TlInSiF6 [Fmm2] by r2SCAN+rVV10 => formation energy -2.82 eV atom⁻¹
Te$_{2}$S$_{5}$ [P2/c] by r2SCAN+rVV10 => formation energy 0.06 eV atom⁻¹
InTa$_{2}$N$_{2}$ [Amm2] by r2SCAN meta-GGA => formation energy -1.03 eV atom⁻¹
Ta$_{3}$N$_{2}$ [Cm] by r2SCAN meta-GGA => formation energy -1.11 eV atom⁻¹
Ga$_{2}$RuO$_{5}$ [C2/c] by r2SCAN meta-GGA => formation energy -1.72 eV atom⁻¹
Mn$_{4}$Zn [I4/m] by r2SCAN meta-GGA => formation energy -0.05 eV atom⁻¹
ZrCrSi [P-62m], no spin by r2SCAN meta-GGA => formation energy -0.45 eV atom⁻¹
HfTi2O6 [C2/m] by r2SCAN meta-GGA => formation energy -3.44 eV atom⁻¹
ScW [Cmmm] by r2SCAN meta-GGA => formation energy 0.35 eV atom⁻¹
Zr$_{5}$Al$_{3}$C$_{2}$ [Pmma] by r2SCAN meta-GGA => formation energy -0.71 eV atom⁻¹
BCN [Cm] by r2SCAN+rVV10 => formation energy -0.89 eV atom⁻¹
TaRu16Si15 [Fm-3m] by r2SCAN meta-GGA => formation energy -0.62 eV atom⁻¹
Zn$_{3}$ScN$_{3}$ [P6$_{3}$/mcm] by r2SCAN meta-GGA => formation energy -0.45 eV atom⁻¹
C-type GaP3O9 [Cc] by r2SCAN meta-GGA => formation energy -2.29 eV atom⁻¹
Sc2GeSe5 [P1] by r2SCAN+rVV10 => formation energy -1.33 eV atom⁻¹
Bi2NiO6 [P42/mnm] by HSE06 hybrid DFT => formation energy -0.88 eV atom⁻¹
ZnSc$_{2}$CrO$_{6}$ [P1] by r2SCAN+U => formation energy -2.88 eV atom⁻¹
V$_{2}$O$_{5}$ [I-42d] by r2SCAN+rVV10 => formation energy -2.05 eV atom⁻¹ [measured: V2O5 (Pmmn): formation enthalpy = -1600 kJ/mol (298 K)]
Sr2N3H [Cc] by HSE06 hybrid DFT => formation energy -0.55 eV atom⁻¹
BaHgSnTe$_{4}$ [I222] by r2SCAN+rVV10 => formation energy -0.74 eV atom⁻¹
FeGa$_{3}$O$_{6}$ [P-6m2] by PBE0 => formation energy -1.81 eV atom⁻¹
La$_{12}$Ni$_{6}$Sn [Im-3] by r2SCAN meta-GGA => formation energy -0.32 eV atom⁻¹
Hf$_{4}$NiB [P2/m] by r2SCAN meta-GGA => formation energy -0.33 eV atom⁻¹
Ta$_{8}$Mn$_{7}$In$_{5}$ [Pmmm] by r2SCAN meta-GGA => formation energy -0.06 eV atom⁻¹